CsCl-type HfCo by PW91 (remark: doubtful) → magnetization M 0.38 μB per atom
Sn3CSi12 (P3m1) by GFN1-xTB (tight binding) → volume 21.3 A^3/atom
PtCrSb2 (P-3m1), (10-10) face, thickness t = 10.7 Å by PBEsol → electronic DOS in a window of about ±0.2 eV centered on the Fermi energy 0.499 states/eV per atom, spin polarization P close to the Fermi level 26.62 %, highest spin moment of any atom 3.001 Bohr magnetons
InAlNSb (R3m) by PBEsol → electronic DOS in a window of about ±0.4 eV centered on the Fermi energy 0.237 states/eV per atom
AgCuSn (I4/mmm), (0 0 1) face, thickness t = 6.3 Å by r2SCAN → surface energy 0.46 J m⁻²
SnZnSe2 (R3m), nanosheet, thickness of 2 layers by PBE+D3(BJ) → cleavage energy E_cl 0.41 J m⁻²
AlS, nanosheet by r2SCAN+D3(BJ) → theoretical largest energy gap near the Fermi level 2.440 eV, theoretical energy separation between the highest filled and lowest empty states 2.440 eV
Hf3TiS5Se3 (P3m1), Nb substituting for Ti, 1 in 4 by r2SCAN+rVV10 (remark: doubtful) → total spin magnetic moment of the cell 0.500 Bohr magnetons, highest spin moment of any atom 0.222 Bohr magnetons
Ga3Al2N5 (Cm) by PBEsol → unit-cell parameter a 10.43 angstrom, lattice constant b 3.147 angstrom, cell length c 7.705 angstrom
CdCl2-type NiCl2, nanosheet, thickness of 3 layers by r2SCAN0 → EA 3.13 eV
HfZrSi2O8 (I-4m2), germanium at the silicon position (site 2 of 2), 1 out of 8 by PBE (remark: doubtful: it includes the strain energy of another functional's geometry) → substitution energy E_sub 3.72 eV
InGa2As3 (I-4m2), (1 0 0) face, thickness t = 6.2 Å by PET-OMAD-S (machine-learned potential) → surface energy 0.61 J m⁻²
In8Se4Te3S, sheet by HSE06 (remark: doubtful: it includes the strain energy of another functional's geometry) → mixing energy relative to isostructural In2SeS and In2SeTe sheets -2.018 meV/atom
Si2CGe (Pmn2_1), neutral germanium-on-carbon antisite, cell size N_atoms = 32 by PBE → electronic DOS in a window of about ±0.4 eV centered on the Fermi energy 0.167 states/eV per atom
Sc2InGaN4 (Pmm2) by PBEsol → volume 11.2 A^3/atom
Cd2Zn2S3Se (Pm) by PBEsol → bulk modulus 65 GPa
Ge2CO2 (I-4m2), nanosheet, 1-layer slab by HSE06@PBE → EA 5.43 eV
MgPbSSe (R3m), (11-20) face, thickness t = 8.1 Å by PBEsol → IP 5.15 eV
PdAuSn8 (C222), (0 1 0) face, thickness t = 17.7 Å by r2SCAN → vacuum work function 4.11 eV
Al3AsSb2 (Cm), neutral arsenic-on-antimony antisite, cell size N_atoms = 30 by PBE0 → theoretical largest energy gap near the Fermi level 2.532 eV, theoretical energy separation between the highest filled and lowest empty states 2.532 eV
CoNiAl2 (P4/mmm) by PBE → electronic DOS in a window of about ±0.2 eV centered on the Fermi energy 0.584 states/eV per atom
alpha-quartz GeO2 (P3221) by HSE06@PBE → theoretical bandgap 5.02 eV; vs expt.: band gap 6.6 eV (hexagonal, quartz type)
La3Al11 (Immm) by r2SCAN → electronic DOS in a window of about ±0.4 eV centered on the Fermi energy 0.334 states/eV per atom
GeBiSbSe4 (R3m), nanosheet, 1-layer slab by HSE06 (remark: doubtful) → IP 5.26 eV